With DFT (r2SCAN), we obtain for fcc-Ir(110) + 1 H adatom/cell (slab cell with in-plane area A = 125 Å^2) a mean Ir-H bond length between added atoms and the substrate of 1.59 Å.